Zn at the Σ9 (114)[1-10] symmetric tilt grain boundary in fcc Cu, one solute atom per 1.08 nm²
functional: GGA-PBEsol
remark: the same calculation in r2SCAN missed its lab check
ΔE_seg for the most stable segregation site, bulk Cu substitutional reference (negative = attractive): -0.09 eV